DFT results

GaAu2Ba2 [C2/m] by r2SCAN meta-GGA => absorption of a small sphere in water (400 to 700 nm) 38 μm²/μm³, absorption of a small sphere in water (700 to 1350 nm) 6.6 μm²/μm³
Pd2Zr3N [Cmmm] by r2SCAN meta-GGA => colour CIELAB (L*) 76, colour CIELAB (a*) 0.00, colour CIELAB (b*) 1, colour CIELAB (C*) 1
La6P3SeS2 [C2/m] by r2SCAN+rVV10 => volume 26.9 Å³/atom
IrSi3As2 [P1], 193Ir Mössbauer spectrum by r2SCAN meta-GGA => mean isomer shift against Ir metal 0.03 mm/s
CrHgBr3 [R-3] by r2SCAN+U+rVV10 => site moments (Cr) 2.93 μB, site moments (Br) -0.06 μB
AuBiOSe [P2_1] by r2SCAN + spin-orbit coupling => valence spin splitting 100 meV, valence spin splitting coefficient α 0.56 eV Å, conduction spin splitting 60 meV, conduction spin splitting coefficient α 0.60 eV Å
Au6AgCu [P4/mmm] by r2SCAN meta-GGA => elastic constant (C11) 164 GPa, elastic constant (C12) 135 GPa, elastic constant (C13) 140 GPa, elastic constant (C33) 167 GPa, elastic constant (C44) 36.7 GPa, elastic constant (C66) 27.2 GPa
InPd4La2Sb3 [P-4m2] by r2SCAN meta-GGA => calculated band gap with spin-orbit coupling 0.00 eV
PbOHI [Pnma] by HSE06 hybrid DFT => calculated band gap 3.68 eV
MoNa6N4 [P6_3mc] by r2SCAN meta-GGA => nearest neighbours (Mo–N) 1.87 Å, nearest neighbours (Na–N) 2.45 Å
UTlGeO5 [C2/c] by HSE06 hybrid DFT => calculated least direct gap 3.52 eV
CsO8 [C2/m] by r2SCAN meta-GGA => volume 16.8 Å³/atom
ZrBrCl2 [Amm2] by r2SCAN+rVV10 shifted to the HSE06 gap => refractive index at 589 nm (along a) 0.65, refractive index at 589 nm (along b) 2.00, refractive index at 589 nm (along c) 1.96
Ca2MnVO7 [Cm] by r2SCAN+U => electron density of states mass 4.7 m_e, effective density of conduction states at 300 K 2.6e+20 per cm³, distance to the next conduction band of its spin 0.39 eV, hole mass 40 m_e, hole density of states mass 22 m_e, effective density of valence states at 300 K 2.6e+21 per cm³
Cr(BF4)F [C2/c] by r2SCAN+U => site moments (Cr) 3.10 μB
AgPdMg4 [F-43m] by r2SCAN meta-GGA => permittivity at 633 nm (ε1) -21, permittivity at 633 nm (ε2) 17
Rh2ScSi3 [I4/mmm] by r2SCAN meta-GGA => unscreened plasma energy of free electrons 3.30 eV, least unscreened plasma energy over polarisations 1.91 eV, lowest plasmon 19.08 eV, plasmonic quality −ε1/ε2 at 633 nm 0.10, sunlight absorbed by an opaque piece 46 %, daylight through a 10 nm film 34 %
Sr2In2O5 [C2/m] by r2SCAN meta-GGA => elastic constant (C46) 11.8 GPa
RuRh3Pt4 [C2/m] by r2SCAN meta-GGA => bulk modulus 284 GPa
Fe5Si3 [Cmmm] by r2SCAN meta-GGA => mean Bader charge (Fe) -0.20 e, mean Bader charge (Si) 0.34 e
ZrScN [P3m1] by HSE06 hybrid DFT => calculated band gap 0.00 eV
In5Ni2Zr4 [P2/m] by r2SCAN meta-GGA => electrons per atom (filled shells, Zr 4d) 3.1, band centre from the Fermi level (filled shells, Zr 4d) -2.19 eV, electrons per atom (filled shells, Ni 3d) 8.8, band centre from the Fermi level (filled shells, Ni 3d) -2.58 eV, electrons per atom (filled shells, In 5s) 1.1, band centre from the Fermi level (filled shells, In 5s) -6.03 eV
Pd4Ni [R-3m] by r2SCAN meta-GGA => bulk modulus 183 GPa
FeB-type ThSi by r2SCAN meta-GGA => field gradient Vzz (Th) 8.35 ×10²¹ V/m², field gradient's asymmetry (Th) 0.34, quadrupole coupling size (Th) 628 MHz, highest NQR line (Th) 184 MHz, field gradient Vzz (Si) -3.40 ×10²¹ V/m², field gradient's asymmetry (Si) 0.41
Ni6Co2Ti [C2/m] by r2SCAN meta-GGA => site moments (Ti) -0.37 μB, site moments (Co) 1.83 μB
VP2 [C2/m] by r2SCAN meta-GGA => bulk modulus 160 GPa
CuPdMgY [F-43m] by r2SCAN meta-GGA => mean Bader charge (Y) 1.63 e, mean Bader charge (Mg) 1.51 e, mean Bader charge (Pd) -1.90 e, mean Bader charge (Cu) -1.24 e
AuCu6Ni [P4/mmm] by r2SCAN meta-GGA => nearest neighbours (Cu–Cu) 2.49 Å, nearest neighbours (Ni–Cu) 2.49 Å, nearest neighbours (Cu–Au) 2.59 Å
PdMnAgO4 [Imma] by r2SCAN+U => electrons per atom (filled shells, O 2p) 5.0, band centre from the valence band top (filled shells, O 2p) -4.31 eV
RbK2CeI6 [R3] by r2SCAN+U => nearest neighbours (Ce–I) 3.17 Å, nearest neighbours (K–I) 3.48 Å, nearest neighbours (Rb–I) 3.59 Å
LaIrSb2 [Cmmm] by r2SCAN+rVV10 => interband ε2 (0.5 eV) 22, interband ε2 (0.75 eV) 18, interband ε2 (1 eV) 17, interband ε2 (1.25 eV) 18, interband ε2 (1.5 eV) 18, interband ε2 (2 eV) 20
Ga2RuCoY [I-4m2] by r2SCAN meta-GGA => mean Bader charge (Y) 1.79 e, mean Bader charge (Co) -0.42 e, mean Bader charge (Ru) -0.94 e, mean Bader charge (Ga) -0.22 e